- single Ir adatom on 1.5% biaxially tensile-strained Ru(0001): RPBE (remark: the same calculation in r2SCAN+rVV10 missed its lab check on metal adatoms) adsorption energy from the free atom (negative if bound) -5.586 eV
- O_1 on Ag(111): r2SCAN+rVV10 (remark: not checked against measurements) adsorption energy from the free atom (negative if bound) -3.326 eV
- single Ru adatom on the Ta_0.75Sn_0.25 top layer of Ta(110): PBEsol (remark: the same calculation in r2SCAN+rVV10 missed its lab check on metal adatoms; the added element's arrangement is assumed) adsorption energy from the free atom (negative if bound) -7.158 eV
- a single Cu adatom on Mo(110): RPBE (remark: the same calculation in r2SCAN+rVV10 missed its lab check on metal adatoms) adsorption energy from the free atom (negative if bound) -2.930 eV
- lone N adatom on the bare (001) facet of tetragonal W$_{2}$N (isotypic with β-Mo$_{2}$N): RPBE (remark: not checked against measurements; the adatom is metastable, as it's lower once it enters or rearranges the surface; the surface is metastable, as it has a lower form) adsorption energy from the free atom (negative if bound) -5.548 eV
- lone Cu adatom on a single pseudomorphic Cu layer supported on W(110): PBEsol (remark: the same calculation in r2SCAN+rVV10 missed its lab check on metal adatoms; the added element's arrangement is assumed) adsorption energy from the free atom (negative if bound) -3.424 eV
- a single Ag adatom on Ni(111): RPBE (remark: the same calculation in r2SCAN+rVV10 missed its lab check on metal adatoms) adsorption energy from the free atom (negative if bound) -1.971 eV
- single Mo adatom on 1.5% biaxially tensile-strained Cu(100): PBEsol (remark: the same calculation in r2SCAN+rVV10 missed its lab check on metal adatoms) adsorption energy from the free atom (negative if bound) -3.201 eV
- isolated Co_ad on H:Si(100)-(2×1) (one Si–H bond per dimer atom): PBEsol (remark: the same calculation in r2SCAN+rVV10 missed its lab check on metal adatoms; it lies within the top layers, so is no ordinary adatom) adsorption energy from the free atom (negative if bound) -4.933 eV
- a single H adatom on bare AlN(10-10): rev-vdW-DF2 (remark: not checked against measurements) adsorption energy from the free atom (negative if bound) -2.560 eV
- single molybdenum adatom on a bare NiAl(110) surface: RPBE (remark: the same calculation in r2SCAN+rVV10 missed its lab check on metal adatoms; functionals disagree on its spin) adsorption energy from the free atom (negative if bound) -2.529 eV
- single copper adatom on the (111) surface of rhodium with quarter-monolayer sulfur coverage: r2SCAN+rVV10 (remark: this method missed its lab check on metal adatoms; the program warned about an electronic state; the slab's magnetism may be an artefact; the added element's arrangement is assumed) adsorption energy from the free atom (negative if bound) -3.445 eV
- Al_1 on Pt(111): PBEsol (remark: the same calculation in r2SCAN+rVV10 missed its lab check on metal adatoms) adsorption energy from the free atom (negative if bound) -5.180 eV
- single Ir adatom on Ir(111) with 25% of the surface-layer atoms replaced by Zn: PBEsol (remark: the same calculation in r2SCAN+rVV10 missed its lab check on metal adatoms; the added element's arrangement is assumed) adsorption energy from the free atom (negative if bound) -6.635 eV
- a single Ir adatom on bare α-Al2O3(0001): rev-vdW-DF2 (remark: the same calculation in r2SCAN+rVV10 missed its lab check on metal adatoms) adsorption energy from the free atom (negative if bound) -2.342 eV
- isolated Ti atom adsorbed on the basal plane of single-layer 1T-HfS$_{2}$: r2SCAN+rVV10 (remark: this method missed its lab check on metal adatoms; may depend on the cell and k-mesh) adsorption energy from the free atom (negative if bound) -4.149 eV
- lone Ni adatom on a single pseudomorphic Ni layer supported on Co(0001): RPBE (remark: the same calculation in r2SCAN+rVV10 missed its lab check on metal adatoms; the added element's arrangement is assumed) adsorption energy from the free atom (negative if bound) -3.023 eV
- single palladium adatom on a bare GaN(10-10) surface: HSE06+D3(BJ)//r2SCAN+rVV10 (remark: the same calculation in r2SCAN+rVV10 missed its lab check on metal adatoms) adsorption energy from the free atom (negative if bound) -2.517 eV
- isolated Cu adatom on single-layer MoSe$_{2}$: r2SCAN+rVV10 (remark: this method missed its lab check on metal adatoms) adsorption energy from the free atom (negative if bound) -1.617 eV
- Rh monomer on the bare TiN(111) surface with Ti termination: RPBE (remark: the same calculation in r2SCAN+rVV10 missed its lab check on metal adatoms; the program warned about an electronic state; the slab's magnetism may be an artefact) adsorption energy from the free atom (negative if bound) -5.748 eV
- a single Cl adatom on bare cubic TaN(100), distorted: rev-vdW-DF2 (remark: not checked against measurements; a soft, vacancy-free slab, unlike the real crystal) adsorption energy from the free atom (negative if bound) -4.344 eV
- single rhodium adatom on a bare ZrN(100) surface: RPBE (remark: the same calculation in r2SCAN+rVV10 missed its lab check on metal adatoms; the program warned about an electronic state) adsorption energy from the free atom (negative if bound) -3.950 eV